DFT results

the HfN electrode on a bilayer dielectric of 2.6-nm-thick HfO2 and 0.4-nm-thick SiO2 with 2 nitrogen atom(s) in the oxygen plane was studied in PBEsol interface line-up with HSE06 oxide band edges, where its Φm,eff equals 4.12 eV.

the 2.76 nm HfO2 film on 0.4 nm SiO2 with a top electrode of TiN, 2 N in the oxygen atomic layer and 4 Ir in the contact layer was studied in PBEsol interface line-up with HSE06 oxide band edges, where its Φm,eff equals 4.71 eV.

Within PBEsol interface line-up with HSE06 oxide band edges, the MoC-gated HfO2/SiO2 stack (t_HfO2 = 2.2 nm, t_SiO2 = 1 nm, Sc ×2 in cap plane, Ta ×3 and Ti ×1 in contact plane) is found to have a Φm,eff of 4.05 eV.

Within PBEsol interface line-up with HSE06 oxide band edges, the 2.2 nm HfO2 film on 0.4 nm SiO2 with a top electrode of WC, 1 N in the oxygen atomic layer and 3 Pt in the contact layer is found to have a Φm,eff of 4.90 eV.